Calculated properties

Crystal	Space group	System	Functional	Remark	Substitution energy [eV]
In₆AsSb₅	P1	Pb_In (site 3 of 6), 1 of 18 replaced	r2SCAN+SOC	doubtful: it includes the strain energy of another functional's geometry	1.02
La2Pd2PAsO2	P4mm	Sn substituting for As, 1 in 4	AM05	doubtful: it includes the strain energy of another functional's geometry	0.20